Simulation summary

Task: estimate the HLE17 result for Tl2Ga2S3Te [P3m1].
Answer: hole effective mass (harmonic mean over directions) 0.409 m0

Task: estimate the vdW-DF2 result for AuLiH2 [R-3m].
Answer: hole effective mass (harmonic mean over directions) 0.271 m0, Voigt–Reuss–Hill shear modulus 14.86 GPa, modulus of elasticity (Hill average) 38.00 GPa, elastic constant C11 41.95 GPa and elastic constant C12 18.53 GPa

Q: What does r2SCAN+D3(BJ)-ATM give for Ge3Ga3Sb3SeS2 [P31m] (remark: doubtful)?
A: The hole effective mass (harmonic mean over directions) is 0.257 m0.

Task: estimate the MS0 result for Sc2RbF7 [Cmmm] (remark: doubtful).
Answer: hole effective mass (harmonic mean over directions) 4.835 m0

Task: estimate the DFT-PBEsol result for Ag2SiSTe2 [Cmc21].
Answer: hole effective mass (harmonic mean over directions) 0.535 m0, Voigt–Reuss–Hill shear modulus 14.67 GPa, modulus of elasticity (Hill average) 40.24 GPa, Poisson's ratio from the Hill-averaged bulk and shear moduli 0.372 and longitudinal wave speed cL in a polycrystal 3.558 km s⁻¹

Q: What does DFT-PBEsol give for TlNa2PO4 [I-42m] (remark: doubtful)?
A: The hole effective mass (harmonic mean over directions) is 0.868 m0.

Q: What does DFT-PBEsol give for Ca2SrP2 [P-3m1]?
A: The hole effective mass (harmonic mean over directions) is 0.678 m0, the Voigt–Reuss–Hill shear modulus is 23.85 GPa, the modulus of elasticity (Hill average) is 60.53 GPa, the elastic constant C11 is 79.85 GPa and the elastic constant C12 is 36.22 GPa.

Task: estimate the DFT-PBEsol result for Hf2N2Te [Immm].
Answer: hole effective mass (harmonic mean over directions) 0.654 m0, Voigt–Reuss–Hill shear modulus 54.61 GPa, modulus of elasticity (Hill average) 142.8 GPa, Poisson's ratio from the Hill-averaged bulk and shear moduli 0.307 and longitudinal wave speed cL in a polycrystal 4.666 km s⁻¹

Task: estimate the DFT-r2SCAN result for ScBaLiP2 [I-4m2].
Answer: hole effective mass (harmonic mean over directions) 0.712 m0

Q: What does TASK give for BiNbO4 [P2/c]?
A: The hole effective mass (harmonic mean over directions) is 0.865 m0.

Q: What does DFT-PBEsol give for Bi2Ag2RbK3 [Pm]?
A: The hole effective mass (harmonic mean over directions) is 1.526 m0, the Voigt–Reuss–Hill shear modulus is 8.16 GPa, the modulus of elasticity (Hill average) is 21.09 GPa, the Poisson's ratio from the Hill-averaged bulk and shear moduli is 0.292 and the longitudinal wave speed cL in a polycrystal is 2.388 km s⁻¹.

Task: estimate the DFT-r2SCAN result for Rb2V2Br3Cl3 [Pm] (remark: not the ground state; doubtful).
Answer: hole effective mass (harmonic mean over directions) 2.732 m0

Task: estimate the DFT-r2SCAN result for BeMgO2 [Cm].
Answer: hole effective mass (harmonic mean over directions) 1.192 m0, Voigt–Reuss–Hill shear modulus 61.73 GPa, modulus of elasticity (Hill average) 163.5 GPa, highest zone-center phonon frequency of the computed cell 844.9 1/cm, E_mix (ref. BeO and MgO, both P63mc) 151.0 meV atom⁻¹ and Poisson's ratio from the Hill-averaged bulk and shear moduli 0.325

Q: What does DFT (LDA) give for ZrMg2O4 [C2/m]?
A: The hole effective mass (harmonic mean over directions) is 0.923 m0.

Task: estimate the DFT-r2SCAN result for AgLiCl2 [I-42d].
Answer: hole effective mass (harmonic mean over directions) 3.343 m0

Task: estimate the MS2 result for CaCAs2 [R-3m].
Answer: hole effective mass (harmonic mean over directions) 0.251 m0